DFT results

We ran RPBE ΔSCF on r2SCAN+rVV10 geometries on an S atom (bonded to 2 Ru and Al of the surface) of reacted COS (split into CO (on Ru) and S (on Al and Ru)) on clean RuAl(110) surface (at a coverage of 1.00/nm²) (remark: its lab check passed, but had no case like this; other products may be lower) and found that its core-level S 2p3/2 binding energy (from the Fermi level, calibrated to one measured line) is 161.40 eV.
When an S atom (in C2H5S; bonded to C, and to Ga of the surface) of reacted EtSH (split into C2H5S (on Ga) and H (on N)) on clean GaN(101̄0) surface (at a coverage of 1.01/nm²) is calculated with HSE06 ΔSCF on r2SCAN+rVV10 geometries (remark: its lab check passed, but had no case like this; other products may be lower), the core-level S 2p3/2 binding energy (from the vacuum level of the adsorbate-free surface, calibrated to one measured line) is 166.47 eV.
When an S atom (in C2H5S; bonded to C, and to 3 Ru of the surface) of the adsorbed product of the step EtSH → SEt* + H* (EtSH dissociates at a bond to H) on clean Ru(0001) (at a coverage of 0.99/nm²) is calculated with r2SCAN ΔSCF on r2SCAN+rVV10 geometries (remark: its lab check passed, but had no case like this; the product may have lower forms), the core-level S 2p3/2 binding energy (from the Fermi level, calibrated to one measured line) is 162.79 eV.
When an S atom (bonded to 2 H, and to Ti of the surface) of intact adsorbed H2S on clean TiN(100) surface (at a coverage of 0.86/nm²) is calculated with PBEsol ΔSCF on r2SCAN+rVV10 geometries (remark: its lab check passed, but had no case like this), the core-level S 2p3/2 binding energy (from the Fermi level, calibrated to one measured line) is 164.57 eV.
We ran HSE06 ΔSCF on r2SCAN+rVV10 geometries on an S atom (in FS; bonded to F, and to Si of the surface) of reacted SF4 (split into FS (on Si) and 3 × F (on Si)) on bare Si(100), with buckled dimers (p(2×2)) (coverage 0.85 per nm²) (remark: its lab check passed, but had no case like this; other products may be lower; less sure, as electrons probably drifted into a level that the hole pulls down) and found that its core-level S 2p3/2 binding energy (from the vacuum level of the adsorbate-free surface, calibrated to one measured line) is 168.21 eV.
We ran r2SCAN ΔSCF on r2SCAN+rVV10 geometries on an S atom (bonded to H and C, and to Ir of the surface) of intact adsorbed EtSH on clean Ir(111) (at a coverage of 0.98/nm²) (remark: its lab check passed, but had no case like this) and found that its core-level S 2p3/2 binding energy (from the Fermi level, calibrated to one measured line) is 163.56 eV.
When an S atom (bonded to C) of gaseous carbonyl sulfide (COS) (gas phase, single molecule) is calculated with HSE06 ΔSCF on r2SCAN+rVV10 geometries, the core-level S 2p3/2 binding energy (from the vacuum level, calibrated to one measured line) is 170.67 eV and the core-level S 2p3/2 binding-energy shift (relative to S bonded to 2 H in gaseous H2S) is 0.47 eV.
We ran r2SCAN ΔSCF on r2SCAN+rVV10 geometries on an S atom (bonded to H and C, and to Hf of the surface) of intact adsorbed PhSH on amorphous HfO₂ with 6.7 OH groups/nm² (at a coverage of 0.84/nm²) (remark: its lab check passed, but had no case like this; one small patch, and a learned potential made the glass) and found that its core-level S 2p3/2 binding energy (from the vacuum level of the adsorbate-free surface, calibrated to one measured line) is 168.73 eV.
When an S atom (bonded to C, and to Rh of the surface) of intact adsorbed COS on clean Rh(111) (at a coverage of 1.01/nm²) is calculated with r2SCAN ΔSCF on r2SCAN+rVV10 geometries (remark: its lab check passed, but had no case like this; at best metastable, as a reacted form is lower), the core-level S 2p3/2 binding energy (from the Fermi level, calibrated to one measured line) is 163.53 eV.
When an S atom (in CH3O3S; bonded to 3 O and C) of reacted MeSO3H (split into CH3O3S (on Si) and H (on O)) on amorphous SiO₂ after drying, with 1.4 free OH/nm² and exposed, strained Si centers (at a coverage of 0.69/nm²) is calculated with PBEsol ΔSCF on r2SCAN+rVV10 geometries (remark: its lab check passed, but had no case like this; one small patch, and a learned potential made the glass; the surface is metastable, as it has a lower form; other products may be lower), the core-level S 2p3/2 binding energy (from the vacuum level of the adsorbate-free surface, calibrated to one measured line) is 174.54 eV.
We ran PBEsol ΔSCF on r2SCAN+rVV10 geometries on an S atom (bonded to H and C, and to Mo of the surface; donating an H bond to O) of intact adsorbed MeSH on Mo(110) with half a monolayer of O adsorbed at three-fold hollows in a (2×1) pattern (at a coverage of 0.89/nm²) (remark: its lab check passed, but had no case like this; at best metastable, as a reacted form is lower) and found that its core-level S 2p3/2 binding energy (from the Fermi level, calibrated to one measured line) is 163.75 eV.
We ran RPBE ΔSCF on r2SCAN+rVV10 geometries on an S atom (in SH; bonded to H, and to Si of the surface) of reacted H2S (split into SH (on Si) and H (on Si)) on pristine (010) facet of Pnma NiSi (smallest lattice constant b) (at a coverage of 0.89/nm²) (remark: its lab check passed, but had no case like this; the thin slab distorts; the surface is metastable, as it has a lower form; other products may be lower) and found that its core-level S 2p3/2 binding energy (from the Fermi level, calibrated to one measured line) is 162.09 eV.
We ran RPBE ΔSCF on r2SCAN+rVV10 geometries on an S atom (bonded to 2 H, and to Ti of the surface) of intact adsorbed H2S on bare C54-TiSi2(001) (coverage 0.64 per nm²) (remark: its lab check passed, but had no case like this; the thin slab distorts; the surface is metastable, as it has a lower form; at best metastable, as a reacted form is lower) and found that its core-level S 2p3/2 binding energy (from the Fermi level, calibrated to one measured line) is 164.23 eV.
We ran r2SCAN ΔSCF on r2SCAN+rVV10 geometries on an S atom (in C4H9S; bonded to C, and to 3 Co of the surface) of reacted BuSH (split into C4H9S (on Co) and H (on Co)) on clean Co(0001) (at a coverage of 1.19/nm²) (remark: its lab check passed, but had no case like this; other products may be lower) and found that its core-level S 2p3/2 binding energy (from the Fermi level, calibrated to one measured line) is 162.04 eV.
We ran PBEsol ΔSCF on r2SCAN+rVV10 geometries on an S atom (in F3S; bonded to 3 F, and to Ni of the surface) of reacted SF6 (split into F3S (on Ni) and 3 × F (on Al)) on clean NiAl(110) surface (at a coverage of 1.08/nm²) (remark: its lab check passed, but had no case like this; other products may be lower) and found that its core-level S 2p3/2 binding energy (from the Fermi level, calibrated to one measured line) is 167.24 eV.
When an S atom (in CH3O3S; bonded to 3 O and C) of the adsorbed product of the step OH* + MeSO3H → O3SMe* + H2O on hydroxylated bixbyite In2O3(111), with 3.4 bridging OH per nm² (coverage 0.56 per nm²) is calculated with r2SCAN ΔSCF on r2SCAN+rVV10 geometries (remark: its lab check passed, but had no case like this; the product may have lower forms), the core-level S 2p3/2 binding energy (from the vacuum level of the adsorbate-free surface, calibrated to one measured line) is 173.30 eV.
We ran PBEsol ΔSCF on r2SCAN+rVV10 geometries on an S atom (bonded to N of the surface; accepting 2 H bonds from N) of adsorbed atomic S on (0001) face of beta-Si₃N₄ bearing 6.0 NH₂ and 6.0 NH species per square nanometre (at a coverage of 0.67/nm²) (remark: its lab check passed, but had no case like this; at best metastable, as a reacted form is lower) and found that its core-level S 2p3/2 binding energy (from the vacuum level of the adsorbate-free surface, calibrated to one measured line) is 165.23 eV.
We ran PBEsol ΔSCF on r2SCAN+rVV10 geometries on an S atom (bonded to O of the surface; accepting 2 H bonds from O) of adsorbed atomic S on amorphous Al₂O₃ with 7.2 OH groups/nm² (at a coverage of 0.90/nm²) (remark: its lab check passed, but had no case like this; one small patch, and a learned potential made the glass; the surface is metastable, as it has a lower form; at best metastable, as a reacted form is lower; less sure, as electrons probably drifted into a level that the hole pulls down) and found that its core-level S 2p3/2 binding energy (from the vacuum level of the adsorbate-free surface, calibrated to one measured line) is 167.51 eV.
When an S atom (bonded to H and C, and to Ga of the surface) of intact adsorbed EtSH on bare GaAs(110) (coverage 0.74 per nm²) is calculated with r2SCAN ΔSCF on r2SCAN+rVV10 geometries (remark: its lab check passed, but had no case like this), the core-level S 2p3/2 binding energy (from the vacuum level of the adsorbate-free surface, calibrated to one measured line) is 168.55 eV.
When an S atom (in C2H5S; bonded to C, and to 2 Cu of the surface) of the adsorbed product of the step EtSH → SEt* + H* (EtSH dissociates at a bond to H) on clean Cu(111) (at a coverage of 1.14/nm²) is calculated with r2SCAN ΔSCF on r2SCAN+rVV10 geometries (remark: its lab check passed, but had no case like this; the product may have lower forms), the core-level S 2p3/2 binding energy (from the Fermi level, calibrated to one measured line) is 161.64 eV.
We ran HSE06 ΔSCF on an added S atom (bonded to 2 Si at 2.12 Å with an angle of 102°; 4.8 Å into the amorphous Si4O5N2 from the interface) at an N dangling bond (backed by two Si) with S in place of the N (charge 0; 4.8 Å into the amorphous Si4O5N2 from the interface) in a stack of Si₄O₅N₂ on (001)-oriented Si (remark: atoms' shifts narrowly missed their lab check; one small model of the interface) and found that its core-level S 2p3/2 binding energy (from the valence band maximum of Si, calibrated to one measured line) is 162.26 eV.
We ran HSE06 ΔSCF on HSE06+D3(BJ) geometries on the mean line of the regular S atoms inside the monolayer MoS2 in a stack of amorphous SiO₂ on single-layer MoS₂ (remark: one small model of the interface) and found that its core-level S 2p3/2 binding energy (from the valence band maximum of monolayer MoS2, calibrated to one measured line) is 160.83 eV.
When an S atom (in FS; bonded to F, and to 3 W of the surface) of reacted SF6 (split into FS (on W) and 5 × F (on W)) on clean W(110) (at a coverage of 0.88/nm²) is calculated with RPBE ΔSCF on r2SCAN+rVV10 geometries (remark: its lab check passed, but had no case like this; other products may be lower), the core-level S 2p3/2 binding energy (from the Fermi level, calibrated to one measured line) is 162.75 eV.
We ran HSE06 ΔSCF on r2SCAN+rVV10 geometries on an S atom (in CH3S; bonded to C, and to Zr of the surface; accepting an H bond from O) of reacted MeSH (split into CH3S (on Zr) and H (on O)) on hydroxylated monoclinic ZrO2(-111), with 4.5 bridging OH per nm² (coverage 0.75 per nm²) (remark: its lab check passed, but had no case like this; other products may be lower) and found that its core-level S 2p3/2 binding energy (from the vacuum level of the adsorbate-free surface, calibrated to one measured line) is 166.01 eV.
When a surface S atom (bonded to H and Zn; accepting 2 H bonds from S, donating an H bond to S; level with the surface's top heavy atom; one of 2 alike) of zinc-blende ZnS(110), with one H2S for each top Zn, a third of them split into SH and H is calculated with HSE06 ΔSCF on r2SCAN+rVV10 geometries (remark: its lab check passed, but had no case like this; the surface is metastable, as it has a lower form), the core-level S 2p3/2 binding energy (from the vacuum level, calibrated to one measured line) is 166.47 eV and the core-level S 2p3/2 binding-energy shift (relative to the substrate's own line) is 0.11 eV.
We ran PBEsol ΔSCF on r2SCAN+rVV10 geometries on an S atom (bonded to H and C, and to Ga of the surface) of intact adsorbed EtSH on bare amorphous InGaZnO4 (coverage 0.86 per nm²) (remark: its lab check passed, but had no case like this; one small patch, and a learned potential made the glass; at best metastable, as a reacted form is lower) and found that its core-level S 2p3/2 binding energy (from the vacuum level of the adsorbate-free surface, calibrated to one measured line) is 169.41 eV.
We ran PBEsol ΔSCF on r2SCAN+rVV10 geometries on an S atom (in CH3O3S; bonded to 3 O and C) of the adsorbed product of the step OH* + MeSO3H → O3SMe* + H2O on hydroxylated wurtzite ZnO(0001) with a bridging OH density of 5.6 × 10¹⁴ cm⁻² (at a coverage of 0.92/nm²) (remark: its lab check passed, but had no case like this; the slab has an unscreened polarization field; the slab's own field lowers the top's lines by roughly 0.2 eV against the substrate's; the product may have lower forms) and found that its core-level S 2p3/2 binding energy (from the vacuum level of the adsorbate-free surface, calibrated to one measured line) is 172.14 eV.